We ran ωB97M-V//ωB97X-D3(BJ) on gaseous GaCl(AsH3) (name: (arsine)chlorogallium) and found that its root-mean-square radius of the orbital emptied by vertical ionization is 2.2 Å.
We ran HSE06-D3(BJ)//r2SCAN+rVV10 on the reaction Al(acac)2* + F* + Sn(acac)2(g) → Al(acac)3* + SnF(acac)(g) at a top Al atom (originally bonded to 5 F) on α-AlF3(01-12), 5c site (in-plane supercell area: 1.92 nm2) (remark: not checked against measurements; a state may be metastable) and found that its reaction energy of the ligand's uptake is 1.07 eV.
We ran LAK on r2SCAN geometries on an O atom (bonded to 2 In and 2 Zn; 3.51 Å from the defect) at interstitial H (charge -1; as H on metal; nearest metals Zn at 1.6 Å, Zn at 1.7 Å, In at 2.7 Å, Zn at 2.7 Å and In at 2.8 Å) in In-Zn-O in the amorphous phase (In:Zn at. ratio 1:3) (remark: such values missed their lab check; a learned potential made the glass; usually not the lowest form at this charge) and found that its quadrupole coupling C_Q of ¹⁷O is 3.43 MHz.
When the reaction Cl2 + SiH(SiH3)3 → SiH3Cl + SiHCl(SiH3)2 in aqueous solution (pure water as a continuum only, non-dissociated solutes at 1 mol/L) is calculated with r2SCAN-D4/SMD//B3LYP-D4 (remark: checked against only a few measurements), the Gibbs energy of reaction at 25 °C is -340.9 kJ/mol.
When an O vacancy with added F near the Al2O3/Si(001) interface (0.2 Å into the amorphous Al2O3 from interface 1, the upper (001) face of Si against Al2O3) is calculated with TASK (remark: one site in one model; a metastable level in HSE06; the same calculation in HSE06 missed its lab check), the transition level above valence band of Si (0/-1) is 0.12 eV.
We ran RPBE//rev-vdW-DF2 on SiBrN(CH3)2 on Si-terminated tetragonal MoSi2(112) (remark: the same calculation in rev-vdW-DF2 missed its lab check) and found that its formation energy (against CH4(g), NH3(g), SiH4(g), HBr(g) and H2(g)) is 1.11 eV.
When Ru(10-11): cyclo[C(CHC)CH(O)CHCCHCH]* → cyclo[C(CHC)CH(O)CHCCCH]* + H* is calculated with harmonic transition-state theory on RPBE//rev-vdW-DF2, the log10 of the forward rate constant in s⁻¹ (200 °C) is 6.7, the log10 of the forward rate constant in s⁻¹ (300 °C) is 7.8, the log10 of the forward rate constant in s⁻¹ (400 °C) is 8.7 and the log10 of the backward rate constant in s⁻¹ (300 °C, per site at unit coverages) is 7.1.
We ran r2SCAN+rVV10 on a surface Ga atom (bonded to 4 O, and to O of the adsorbate; 2.6 Å below the adsorbate-free surface's top heavy atom) beside intact adsorbed H2O on InGaZnO4 (amorphous, 6.9 surface OH per nm²) (adsorbate coverage of 0.86 per nm²) (remark: one small patch, and a learned potential made the glass; the surface is metastable, as it has a lower form) and found that its shortest bond length Ga-O is 1.85 Å, its longest bond length Ga-O is 1.93 Å and its bond length Ga-O (to the adsorbate) is 2.19 Å.
When the reaction O-H* + Hf(NMe2)4 → O-Hf(NMe2)3* + HNMe2 (Hf(NMe2)4 = tetrakis(dimethylamido)hafnium) at a full inhibitor layer of acetylacetone (enol) (bound by Hacac + OH* → C5H7O2* + H2O; 3.6 per nm²) on a-Al2O3 with an OH site density of 7.2 sites/nm² (supercell area 1.11 nm², p_gas = 10 Pa) is calculated with transition-state theory on rev-vdW-DF2//r2SCAN+rVV10 (remark: not checked against measurements; from a constrained structure, not a true saddle; one patch of a glass that a learned potential made; the slab has a lower form; with estimated vibrations), the log10 of the net rate per site in s⁻¹, ignoring competing reactions (150 °C) is -22.7, the log10 of the net rate per site in s⁻¹, ignoring competing reactions (250 °C) is -19.4 and the log10 of the net rate per site in s⁻¹, ignoring competing reactions (350 °C) is -17.1.
We ran optB88-vdW//rev-vdW-DF2 on W(C2H4)Br(a) → W(C2H4)(a) + Br(a) on the W(110) facet (remark: the same calculation in rev-vdW-DF2 missed its lab check) and found that its activation barrier from the adsorbed reactant is 0.50 eV.
When the aqueous-phase reaction of HF with SiH2(SiH3)-SiH3 (Si cluster model) that breaks the Si-Si bond (no further explicit waters, etchant at 1 mol/L, direct path with no adduct) is calculated with r2SCAN-D4/SMD//B3LYP-D4 (remark: this method missed its lab check; the change with temperature is unreliable), the log10 of the Eyring rate per bond in s⁻¹ (80 °C, 1 mol/L of etchant) is -13.8.
When the aqueous equilibrium [SbF2(OH)2]⁻ + HF ⇌ [SbF3(OH)]⁻ + H2O is calculated with PBE0-D3(BJ)/SMD//B3LYP-D4 with 12 explicit outer waters (remark: not checked against measurements, and ωB97M-V/SMD's mean absolute error on binding constants is 1.8 log units), the log10 of the equilibrium constant at 25 °C is 1.7.